Ni on the Ti sublattice at the (113) twin in C54 TiSi$_{2}$, 1.4 at./nm² of solute, a < b < c
functional: RPBE
remark: not checked against measurements
segregation energy from the same sort of site in bulk TiSi2 (negative if bound) (most stable site): -1.66 eV